Calculated properties

Calculations on the initial uptake of (ethylcyclopentadienyl)(pyrrolyl)ruthenium after the inhibitor aniline (100 Pa; a layer with a one-molecule gap in each cell wherever it stays) on bare Ru(0001) versus amorphous SiO2 with 4.1 OH per nm² (precursor at 10 Pa) with transition-state theory on optB88-vdW//r2SCAN+rVV10 (no better than guessing on published processes) (remark: r2SCAN+rVV10 missed its lab check on sticking probabilities; first steps on ideal surfaces, not a film's selectivity; one patch of a glass that a learned potential made; the limits are for a further step that takes 1 s or no time; the slab has a lower form; this approach missed its lab check on selectivity; uptake on Ru(0001) may be too high; uptake on SiO2 is rough) yield a lower estimate of log10 of the relative uptake rate, Ru(0001) vs. SiO2, at T = 250 °C of 0.0 and an upper limit of log10 of the uptake rate on Ru(0001) over that on SiO2 at 250 °C of 2.4.